Simulation summary

We ran RPBE on a regular Si-O bond near the interface of HfO2/SiO2 on Si(110) (1.0 Å into the amorphous SiO2 from interface 1, the upper (110) face of Si against SiO2, total charge 0, reaction: among the atoms of Si-O + HF, a step that breaks O-H and F-H and forms O-H, Si-F, O-Hf and Si-F) (remark: one path at one site in one model; not checked against measurements) and found that its E_IS − E(site⁰) − E(HF, gas) is 0.50 eV and its final-state energy relative to the isolated neutral site and gas-phase HF is 0.98 eV.
We ran HSE06 on a carbon–hafnium defect pair (CO–HfZr) in monoclinic zirconium(IV) oxide (P21/c, No. 14) (charge +3, spin 1/2, on the O site with 3 Zr at a mean 2.09 Å, about C1 symmetry, nucleus: O with 1 C at 1.38 Å and 2 Zr at 2.21 to 2.22 Å, 1.38 Å from the atom with the most spin) and found that its principal component of A(¹⁷O) with the smallest absolute value is 6.25 MHz, its ¹⁷O A-tensor eigenvalue of intermediate magnitude is 7.88 MHz, its ¹⁷O principal hyperfine coupling constant (largest in magnitude) is -48.7 MHz and its core-polarization contribution to the ¹⁷O isotropic hyperfine coupling constant is 14.3 MHz.
We ran PBEsol on an isolated Ni adatom on strained Rh(111) (in-plane ε_xx = ε_yy = −3%) (remark: the same calculation in r2SCAN+rVV10 missed its lab check on metal adatoms; functionals disagree on its spin) and found that its adsorption energy referenced to the isolated gas-phase atom (negative if bound) is -4.272 eV.
We ran HSE06 at r2SCAN's lattice on a substitutional aluminum impurity at the yttrium site (AlY) in C-type yttrium sesquioxide (charge -1, C1 but nearly C2 symmetry, local vibrational mode: the only one found about its light atoms, mostly of atoms other than the defect's Al) (remark: its lab check passed, but had no case like this; may lie within the host's longitudinal optical band) and found that its harmonic wavenumber ν̃ is 632 cm-1.
When a silicon dangling bond with O_2Ge back-bonds near the interface of a SiO2 layer on Ge(001) (1.1 Å into the amorphous SiO2 from interface 2, total charge 0, reaction: Si• + HCl → Si-Cl + H) is calculated with r2SCAN (remark: one path at one site in one model; the products have a lower arrangement; not checked against measurements), the E_FS relative to neutral DB + HCl(g) is 0.44 eV.
We ran PBEsol on HSE06 geometries on Ge on C's site next to Mg on C's site in C (Fd-3m) (charge +1, spin 1/2, about Cs symmetry, nucleus: C with 3 C at 1.47 to 1.64 Å, 1 Mg at 1.83 Å and 1 Ge at 2.35 Å, 3.01 Å from the atom with the most spin, mean of 2 alike) and found that its isotropic ¹³C hyperfine coupling constant is 6.07 MHz, its ¹³C anisotropic hyperfine parameter b (A∥ = a + 2b) is 5.27 MHz and its spin density integrated over the atom's Voronoi cell is 0.042 electrons.
When diffusion of the pair of substitutional P and a vacancy on Rh sites along the Σ5 (310)[001] symmetric tilt grain boundary in CsCl-type RhAl is calculated with r2SCAN (remark: not checked against measurements), the point-defect segregation energy from bulk RhAl (negative if exothermic) is -2.87 eV.
We ran optB88-vdW on rev-vdW-DF2 geometries on an ordered monolayer of the thiol C11H22S (R-SH → RS* + ½ H2, R = undec-10-enyl) on clean nickel (111) surface (remark: not checked against measurements; a small difference, which magnifies errors) and found that its differential reaction energy per molecule from 3.85 to 4.81 molecules/nm² (negative = favorable) is -2.6 eV and its differential reaction energy per molecule from 4.81 to 5.50 molecules/nm² (negative = favorable) is -3.4 eV.
We ran r2SCAN on interstitial Pd in Ta2C (P-3m1) (remark: not checked against measurements) and found that its solution energy of Pd relative to bulk Pd is 5.88 eV.
We ran transition-state theory on HSE06-D3(BJ)//r2SCAN+rVV10 on the reaction Si3H8(g) → Si3H7* + H* (dissociative adsorption) at the two atoms of one dimer (bare Si and bare Si) on otherwise chlorine-covered, 2×1-reconstructed (001) surface of silicon (simulation cell of area 2.36 nm²) (remark: r2SCAN+rVV10 missed its lab check on barriers) and found that its base-10 log of the elementary-step rate constant, in s⁻¹, from the adsorbed initial state at 800 °C is 11.2 and its base-10 log of the elementary-step rate constant, in s⁻¹, from the adsorbed initial state at 1000 °C is 11.3.
When a Si atom (bonded to 1 H at 1.47 Å and 3 O at 1.60 to 1.64 Å; bonded to the added H; 1.3 Å into the amorphous SiO2 from the interface) at an O vacancy with added 2 H (charge 0; 0.6 Å into the amorphous HfO2 from the interface) in a stack of a-HfO2-coated a-SiO2 is calculated with HSE06 (remark: one small model of the interface; includes a wider rearrangement of the stack), the ground-state intrinsic atomic orbital (IAO) charge on the silicon atom is 1.58 e.
When Ga–O bond cleavage in Ga(OH)2(H2O)-OGa(OH)2(H2O) (Ga2O3 cluster model) by HO2⁻ in aqueous solution with the anion's O–O bond left intact (explicit solvation by 3 further H2O, 1 mol dm⁻³ etchant, mechanism in which the metal first coordinates the new ligand) is calculated with PBE0-D3(BJ)/SMD//B3LYP-D4 (remark: this method missed its lab check; the metal has fewer neighbors than in many solids, so may react far more easily than its film; the metal may hold too few waters; ωB97M-V's barriers on metals are below measured ones; forms with a further bridge, which can be much lower, were left out), the common logarithm of the transition-state theory (TST) rate per bond per second in 1 molar etchant at 25 °C is 4.8.